transition state of the gas-phase addition MoO2(acac)2 + HCHO → Mo(HCOO)(acac)2(OH), triplet path, step 2 of 2; acac: acetylacetonate by ωB97X-D3(BJ) => modulus of the imaginary frequency ω‡ 2095 cm^-1, sum of Hirshfeld charges on the atoms of the first reactant 0.02 e, net spin population on the first reactant fragment 1.26
hydroxylated α-Al2O3(0001) slab carrying 15.3 bridging OH groups per square nanometer of surface, Ir atom (in C10H14IrO4; bonded to 3 O, and to 3 O of the surface) of the adsorbed product of the step O-H* + Ir(acac)3 → O-Ir(acac)2* + Hacac, adsorption density 0.73 nm⁻² by PBEsol ΔSCF on r²SCAN+rVV10 geometries (remark: not checked against measurements; the product may have lower forms; less sure for a transition metal in a compound) => core-level Ir 4f7/2 binding-energy shift (relative to Ir bonded to 6 O in gaseous Ir(acac)3) -1.19 eV
aqueous-phase scission of the hafnium–oxygen bond in Hf(OH)3-OHf(OH)3 (a molecular model for HfO2) by H2O2 (whose oxygen–oxygen bond stays intact), explicit solvation by 3 further H2O, 1 mol dm⁻³ etchant, mechanism in which the metal first coordinates the new ligand by LC-ωPBE-D3(BJ)/SMD//B3LYP-D4 (remark: this method missed its lab check; includes the metal's uptake of water; the metal may hold too few waters; forms with a further bridge, which can be much lower, were left out) => Gibbs energy ΔG of the post-reactive complex relative to the reactants at infinite separation (25 °C) -82.5 kJ mol⁻¹
gold in place of an zirconium atom in amorphous Zr41Si11N48, site-averaged by PBEsol on r²SCAN geometries (remark: not checked against measurements; a learned potential made the glass; some hops don't start from their lowest state; sites were chosen for an easy hop of the host's atom) => jump barrier into an adjacent zirconium vacancy 0.35 eV
(La, Sc) co-substituted perovskite BaTiO3 (4 La on Ba sites and 4 Sc on Ti sites per 8 formula units), single quasi-random supercell, zero stress by r²SCAN+rVV10 (remark: not checked against measurements) => E_form from 0.5 perovskite-type BaTiO3 and 0.5 perovskite-type LaScO3 55.7 meV per formula unit
Al(CH3CH(CH2)CH3)2Cp adsorbed on Al-terminated NiAl(100) by detailed balance with unit sticking on rev-vdW-DF2 (remark: this method missed its lab check on binding energies; a bond is so stretched that an adsorbate may be little more than its pieces; an adsorbate's ring lies on the surface, and has nearly left its metal) => log10(k_des/s⁻¹) at 200 °C -11.4, log10(k_des/s⁻¹) at 300 °C -5.8, log10(k_des/s⁻¹) at 400 °C -1.9
ZnGaInO4 (P2/m, no. 10), (Zn_Ga–Hf_In) defect complex, +1 charge state, spin state 1/2, on the indium site having 6 bonds to oxygen averaging 2.19 Å, symmetry close to Cs, gallium and zinc arranged in rows by r²SCAN on HSE06 geometries => N↑ − N↓ summed over all Ga atoms -0.01 electrons, N↑ − N↓ summed over all Hf atoms 0.00 electrons, N↑ − N↓ summed over all In atoms 0.00 electrons, N↑ − N↓ summed over all O atoms 0.98 electrons, N↑ − N↓ summed over all Zn atoms 0.04 electrons
amorphous In-Ga-Zn oxide (In:Ga:Zn = 10:1:1), O atom (bonded to 3 In and 1 Zn; 2.41 Å from the defect) at an O vacancy with one H 2.3 Å away (charge -1; as H on metal; the missing O was bonded to 3 In; the metals nearest to the vacant site are In at 1.5 Å, In at 1.9 Å, In at 2.3 Å, In at 3.1 Å and In at 3.5 Å) by LAK on r²SCAN geometries (remark: such values missed their lab check; a learned potential made the glass; it may ionize in a larger cell; metals trap two of the electrons, and in HSE06 such forms are almost never as stable as charge +1) => ¹⁷O C_Q -1.50 MHz
amorphous Ga-Zn mixed oxide with a molar Ga-to-Zn ratio of 1:5, Zn atom (bonded to 4 O; 3.96 Å from the defect) at interstitial H (charge -1; as H on metal; nearest metals Zn at 1.7 Å, Zn at 1.7 Å, Zn at 2.2 Å, Zn at 2.8 Å and Zn at 3.4 Å) by HSE06 on r²SCAN geometries (remark: such values missed their lab check; a learned potential made the glass; usually not the lowest form at this charge) => C_Q(⁶⁷Zn) -19.0 MHz
wurtzite AlN with Zn on 25% of the cation sites and Mo on 8.33% of the cation sites, stress-free, one quasi-random Al32Zn12Mo4N48 cell, lowest unconstrained path found for polarization reversal in 48 formula units by r²SCAN+rVV10 (remark: an electronic state is unsure) => V‡ per cation site 22.48 Å³, c/a ratio at the transition state 1.612
second transition state in the aqueous oxidation of the Si-H bond of SiH2(GeH3)-H (a cluster model of SiGe) by H2O2 with HF, 3 further explicit waters, etchant at 1 mol/L, its parts already together, multistep oxidation; at this point: H-O forms, Si-H breaks and O-O breaks by B3LYP-D4/C-PCM => interatomic distance r(Si-H) for the bond to the departing group 1.543 Å, modulus of the imaginary frequency ωi 554 cm^-1
hexagonal La2O3 (P-3m1, no. 164), Ga_La center, under the most favourable growth conditions for the dopant, Δμ_Ga = -4.15 eV and Δμ_La = -7.53 eV relative to the elemental phases by r²SCAN with HSE06 band edges (remark: not checked against measurements) => formation energy (charge +2, Fermi level at VBM) -0.63 eV, formation energy (charge 0, Fermi level at VBM) 1.33 eV, formation energy (charge -1, Fermi level at VBM) 5.75 eV, formation energy (charge -2, Fermi level at VBM) 9.34 eV, formation energy for EF in the middle of the band gap 1.33 eV
substitutional hydrogen on an oxygen site, H_O, in amorphous indium hafnium zinc oxide (In:Hf:Zn = 3:1:2), charge state 0, H bonded to In (1.84 Å) and Zn (2.00 Å), closest O 2.37 Å away from H by r²SCAN (remark: a learned potential made the glass) => net atomic charge of H from Bader analysis -0.47 e
surface reaction between Al(CH3)2* and MoO2I2* giving Al(CH3)2I* and MoO2I* on molybdenum (111) by harmonic transition-state theory on optB88-vdW//rev-vdW-DF2 (remark: the same calculation in rev-vdW-DF2 missed its lab check on barriers; a bond is so stretched that an adsorbate may be little more than its pieces; the barrier may be far too high, as the path may not begin at the reactant's lowest pose; the path's real top is probably higher; only an estimate, as no saddle converged) => log10 of the forward rate constant in s⁻¹ at 200 °C, per site at unit coverages -4.1, log10 of the forward rate constant in s⁻¹ at 300 °C, per site at unit coverages -1.3, log10 of the forward rate constant in s⁻¹ at 400 °C, per site at unit coverages 0.7
4H-SiC (P63mc, no. 186), silicon-site vacancy next to silicon-site vanadium, Si(h) and Si(k) sites, total magnetization 1 μ_B (q = -2) and 0 μ_B (q = -3) by DD-r²SCAN (remark: the spin is unsure; may be a broken-symmetry spin state; such barriers missed their lab check, and real ones can be far lower) => classical barrier for electron capture at charge state -2 (configuration-coordinate diagram) 0.09 eV, activation barrier for capture of an electron at charge -2, Marcus model 0.09 eV
shorted capacitor of tetragonal (P4mm) PbZr0.5Ti0.5O3 (001) between Ru(0001) electrodes, 11 cation planes thick, ending in PbO, ordered alloy, hcp Ru strained to fit the film, single domain by RPBE on r²SCAN+rVV10 geometries (remark: the same calculation in HSE06 missed its lab check; an interface reacted) => electron barrier height for polarization directed away from the interface 0.67 eV, Φn (P pointing toward the interface) 1.25 eV, Φp (P pointing away from the interface) 1.81 eV, Schottky barrier for holes ΦBp (P toward the contact) 1.23 eV
monoclinic HfO2 (P21/c), Nb on Hf's site next to a vacancy of O, charge 0, spin 1/2, on the O site with 4 Hf at a mean 2.20 Å, about C1 symmetry, nucleus: Hf with 7 O at 2.04 to 2.24 Å, 3.4 Å from the atom with the most spin by HSE (remark: hardly checked against measurements for such a metal; the isotropic part lacks core polarization) => ¹⁷⁷Hf principal hyperfine coupling constant (smallest in magnitude) 13.0 MHz, principal component of A(¹⁷⁷Hf) with the second-largest magnitude 13.6 MHz, hafnium-177 hyperfine interaction tensor eigenvalue farthest from zero 14.2 MHz
(101) surface of α-cristobalite SiO2 with a single-silanol density of 4.9 nm⁻², Ta atom (in Cl3H2NTa; bonded to N and 3 Cl, and to 2 O of the surface) of the adsorbed product of the step O-TaCl4* + NH3 → O-TaCl3(NH2)* + HCl (earlier: TaCl5 binds at O-H and loses Cl as HCl), adsorption density 0.61 nm⁻² by r²SCAN ΔSCF on r²SCAN+rVV10 geometries (remark: not checked against measurements; the product may have lower forms; less sure for a transition metal in a compound) => shift in Ta 4f7/2 core ionisation energy relative to tantalum attached to 5 Cl in TaCl5 gas -1.12 eV, Ta 4f7/2 XPS shift due to initial-state effects, relative to Ta with 5 bonded Cl neighbors in TaCl5 vapor -0.56 eV, final-state effect on the Ta 4f7/2 core-electron binding energy shift from Ta bonded to 5 Cl in gaseous TaCl5 -0.56 eV
beta-Ga2O3, (Ti_Ga–F_O) defect complex, charge +1, spin 1/2, on the O site with 3 Ga at a mean 1.91 Å and the Ga site with 6 O at a mean 2.00 Å, about C1 symmetry, nucleus: Ga with 6 O at 1.93 to 2.09 Å, 3.03 Å from the atom with the most spin by HSE => nuclear quadrupole coupling constant (NQCC) of gallium-69 8.34 MHz, ηQ 0.66, net spin within the atom's Voronoi cell 0.007 electrons, s-projected spin magnetization within the atom's PAW sphere 0.007 electrons, site-projected net spin of p character (PAW sphere) 0.002 electrons, integrated d spin density inside the atomic PAW sphere 0.001 electrons
c-Si, (In_Si–C_Si) defect complex, charge 0, spin 1/2, about Cs symmetry, nucleus: Si with 3 Si at 2.33 to 2.35 Å and 1 In at 2.56 Å, 4.05 Å from the atom with the most spin by r²SCAN on HSE06 geometries (remark: the cell is far too small for this state) => net spin within the atom's Voronoi cell 0.008 electrons
otherwise bare Ge(001)-(2×1), reaction CH3* + H* → CH4(g) (recombinative desorption) at the two atoms of one dimer (Ge-CH3 and Sn-H), 2.56 nm² surface cell by transition-state theory on r²SCAN+rVV10 (remark: this method missed its lab check on barriers; the surface rearranged as it relaxed) => log10 of the rate constant in s⁻¹ at 300 °C -2.2, log10 of the rate constant in s⁻¹ at 400 °C 0.1, log10 of the rate constant in s⁻¹ at 500 °C 1.9
the reaction BH2N(C(CH3)(NCH3))(CH3)* → BHN(C(CH3)(NCH3))(CH3)* + H* on Ru(10-11) by harmonic transition-state theory on optB88-vdW//rev-vdW-DF2 (remark: the same calculation in rev-vdW-DF2 missed its lab check on barriers) => log10 of the reverse rate constant in s⁻¹ at 300 °C, per site at unit coverages 8.8, log10 γ at 300 °C, γ = reaction probability per gas-surface collision 0.0
w-AlN, (Zr_Al–Y_Al) defect complex, charge +1, atom: N with 2 Al at 1.87 to 1.88 Å, 1 Zr at 2.03 Å and 1 Y at 2.19 Å, 2.0 Å from the defect by r²SCAN ΔSCF (remark: such values missed their lab check) => ΔBE(N 1s) vs. defect-free bulk 0.24 eV, initial-state contribution to the N 1s core-level shift relative to the perfect crystal 0.58 eV, final-state contribution to the N 1s core-level shift relative to the perfect crystal -0.34 eV
amorphous In-Ga mixed oxide with a molar In-to-Ga ratio of 3:1, O atom (bonded to 2 In and 1 Ga; 3.48 Å from the defect) at an O vacancy holding one H (charge +1; as H on metal; the missing O was bonded to 4 In; nearest metals In at 2.0 Å, In at 2.2 Å, In at 2.4 Å, In at 2.6 Å and In at 3.3 Å) by LAK on r²SCAN geometries (remark: such values missed their lab check; a learned potential made the glass) => ¹⁷O C_Q 5.10 MHz
amorphous mixed oxide of indium, gallium and zinc in the atomic proportions 5:1:3, Zn atom (bonded to 4 O; 2.16 Å from the defect) at an O vacancy (charge +2; the missing O was bonded to 1 In and 3 Zn; nearest metals Zn at 2.2 Å, In at 2.2 Å, Zn at 2.3 Å, Zn at 2.3 Å and In at 2.8 Å) by LAK on r²SCAN geometries (remark: such values missed their lab check; a learned potential made the glass) => C_Q(⁶⁷Zn) 38.8 MHz
(Sr, Zr) co-substituted perovskite BaTiO3 (1 Sr on Ba sites and 1 Zr on Ti sites per 8 formula units), constant-strain, single-domain values at 0 K for one stress-free quasirandom R3m structure, pseudocubic axes ordered a ≤ b ≤ c by GGA-PBEsol (remark: the same calculation in r2SCAN+rVV10 missed its lab check; the cell is polar, so this may be a frozen ferroelectric's response) => large-signal permittivity along c over ±1 MV/cm 50.6, field-induced polarisation along c at 1 MV/cm, stiffer sense 3.78 μC/cm², electrostatic energy density stored under a c-axis field of 1 MV/cm in the stiffer sense 1.83 J/cm³, ΔPc at 1 MV/cm (E ∥ c, softer sense) 5.00 μC/cm², stored energy density at 1 MV/cm along c (softer field polarity) 2.69 J/cm³
Ga–O bond cleavage in the gallium silicate cluster model [Ga(OH)3–OSi(OH)3]⁻ by aqueous H3PO4, explicit solvation by 3 further H2O, 1 mol dm⁻³ etchant, mechanism in which the metal first coordinates the new ligand by ωB97M-V/C-PCM//B3LYP-D4 (remark: this method missed its lab check; the change with temperature is unreliable; the metal has fewer neighbors than in many solids, so may react far more easily than its film; the metal may hold too few waters; ωB97M-V's barriers on metals are below measured ones; forms with a further bridge, which can be much lower, were left out) => log10 of the pseudo-first-order Eyring rate constant per bond in s⁻¹ at 80 °C and 1 mol/L etchant 4.9, log10 of the pseudo-first-order Eyring rate constant per bond in s⁻¹ at 160 °C and 1 mol/L etchant 6.3
amorphous mixed oxide of indium, gallium and zinc in the atomic proportions 2:1:3, In atom (bonded to 4 O; to 5 O without the defect; 2.75 Å from the defect) at an O vacancy (charge 0; the missing O was bonded to 2 In, 1 Ga and 1 Zn; nearest metals In at 1.7 Å, Zn at 1.9 Å, Ga at 2.1 Å, In at 2.7 Å and Zn at 3.7 Å) by LAK on r²SCAN geometries (remark: such values missed their lab check, which had only other elements; a learned potential made the glass) => C_Q(¹¹⁵In) -169 MHz
dissociation of SiF4* into SiF3* and F* on the Si-terminated (112) surface of tetragonal WSi2 precovered with 14.5 Si/nm², surface cell area 1.24 nm² by harmonic transition-state theory on RPBE//rev-vdW-DF2 (remark: the surface itself rearranges; an adsorbed state may be short-lived; the barrier may be far too high, as the path may not begin at the reactant's lowest pose; the search may have missed a lower arrangement of the layer; DFT didn't follow the whole path) => log10 of the reverse rate constant in s⁻¹ at 300 °C, per site at unit coverages -4.1
amorphous In-Ga oxide (In:Ga = 1:2), O atom (bonded to 2 Ga; to 1 In and 2 Ga without the defect; 1.43 Å from the defect) at an O vacancy (charge +2; the missing O was bonded to 1 In and 2 Ga; nearest metals In at 2.4 Å, Ga at 2.5 Å, Ga at 2.6 Å, Ga at 2.8 Å and Ga at 3.2 Å) by HSE06 on r²SCAN geometries (remark: such values missed their lab check; a learned potential made the glass; includes a lasting rearrangement of the glass) => ¹⁷O C_Q -6.38 MHz
the gas-phase ligand exchange Ti(CH3)Cl3 + SiH3N(CH3)2 → Ti(N(CH3)2)(CH3)Cl2 + SiH3Cl by transition-state theory with Eckart tunneling on ωB97M-V//ωB97X-D3(BJ) (remark: not checked against measurements) => log10 of the bimolecular rate constant in cm³/(molecule·s) at 100 °C (high-pressure limit) -21.2, log10 of the bimolecular rate constant in cm³/(molecule·s) at 200 °C (high-pressure limit) -20.1, log10 of the bimolecular rate constant in cm³/(molecule·s) at 300 °C (high-pressure limit) -19.4, log10 of the bimolecular rate constant in cm³/(molecule·s) at 400 °C (high-pressure limit) -18.8
(501) Co surface (Fm-3m, no. 225), vicinal to (100), no surface reconstruction by r²SCAN+rVV10 on rescaled PBEsol geometries (remark: not checked against measurements) => work function 4.32 eV [experiment: Co (fcc, Fm-3m): work function = 5 eV]